compound, symmetry, case, functional, result
PdNiGe, Pmn21, "(100) surface, 3.9 Å film", DFT (r2SCAN), density of states within about 0.2 eV of the Fermi energy 0.829 states/eV per atom
PdNiGeSi (010) surface, "Pmn21, orthorhombic", 5.5 Å slab, DFT (LDA), density of states within about 0.2 eV of the Fermi energy 0.588 states/eV per atom
ZrV2N3, P-3m1, "(10-10) surface, 7.8 Å film", DFT-PBE, density of states within about 0.2 eV of the Fermi energy 0.551 states/eV per atom
WMo2N3 (11-20) surface, "P-6m2, hexagonal", 4.3 Å slab, DFT-PBEsol, density of states within about 0.2 eV of the Fermi energy 0.647 states/eV per atom
Ti2CuAl, "Pmmm, orthorhombic", -, DFT-PBE, density of states within about 0.2 eV of the Fermi energy 1.014 states/eV per atom; Hill-averaged shear modulus GH 52.92 GPa; Hill Young's modulus EH 138.0 GPa
Co3NiCu (010) surface, "Imm2, orthorhombic", 7.1 Å slab, DFT-PBE, density of states within about 0.2 eV of the Fermi energy 1.158 states/eV per atom; degree of spin polarisation around EF -72.59 %; largest single-site spin moment (m_max) 1.862 μ_B
TiMoSi4, "F222, orthorhombic", -, DFT-PBEsol, density of states within about 0.2 eV of the Fermi energy 0.346 states/eV per atom
W3Mo2Si10 (001) surface, "C2/m, monoclinic", 14.8 Å slab, DFT-PBEsol, density of states within about 0.2 eV of the Fermi energy 0.379 states/eV per atom
Mn2P (dimanganese phosphide), "P-62m, hexagonal", "(10-10) face, 5.2 Å slab", DFT-PBEsol, density of states within about 0.2 eV of the Fermi energy 0.817 states/eV per atom; degree of spin polarisation around EF -4.97 %; largest single-site spin moment (m_max) 2.526 μ_B
MoSiC2, P3m1, "(11-20) surface, 9.3 Å film", DFT (r2SCAN), density of states within about 0.2 eV of the Fermi energy 0.344 states/eV per atom
FeCoNi2B2, "Fmm2, orthorhombic", -, DFT-PBEsol, density of states within about 0.2 eV of the Fermi energy 0.955 states/eV per atom; degree of spin polarisation around EF -35.46 %; largest single-site spin moment (m_max) 1.764 μ_B
C54-titanium disilicide (100) surface, -, 6.0 Å slab, DFT-PBEsol, density of states within about 0.2 eV of the Fermi energy 0.693 states/eV per atom